Calculated properties

InGaAs2 (Pmn21), (130) surface | r²SCAN+rVV10 | γ_surf 0.65 J m-2
ScB2 (I41/amd), (112) slab | r2SCAN meta-GGA | γ_surf 2.11 J m-2